Computed values

When NbTe5 (space group Cmcm) is calculated with rVV10, the DOS near E_F (about ±0.4 eV) is 0.533 states/eV per atom.

We ran SCAN+rVV10 on Ta3W4Cr (space group P4/mmm) and found that its DOS near E_F (about ±0.4 eV) is 0.532 states/eV per atom.

We ran MS-B86bl on a neutral Cu interstitial in Rb2OsF6 (space group P-3m1) (27-atom cell) and found that its DOS near E_F (about ±0.4 eV) is 0.363 states/eV per atom, its spin polarization around the Fermi energy is -90.39 %, its total spin moment per cell is 5 μB and its highest spin magnetic moment among all atomic sites is 1.570 μB.

When Ge substituting for Co in Co2FeAl (space group Fm-3m) (1 in 16) is calculated with MS-PBEl, the DOS near E_F (about ±0.4 eV) is 0.277 states/eV per atom, the spin polarization around the Fermi energy is 34.57 %, the total spin moment per cell is 41 μB and the highest spin magnetic moment among all atomic sites is 2.871 μB.

When rhombohedral Al8ZrB18 (space group R-3m) (far pair) is calculated with r2SCAN meta-GGA, the DOS near E_F (about ±0.4 eV) is 0.121 states/eV per atom.

When hexagonal NiZr5Sb3 (space group P63/mcm) is calculated with r2SCAN+rVV10, the DOS near E_F (about ±0.4 eV) is 0.618 states/eV per atom.

We ran r2SCAN meta-GGA on Sr4GaBi (space group C2/c) and found that its DOS near E_F (about ±0.4 eV) is 0.615 states/eV per atom.

We ran GGA-PBEsol on neutral copper on the iron site in tetragonal CuFe2Hf3 (space group P4/mmm) (24-atom cell) and found that its DOS near E_F (about ±0.4 eV) is 0.756 states/eV per atom, its spin polarization around the Fermi energy is 3.62 % and its highest spin magnetic moment among all atomic sites is 0.296 μB.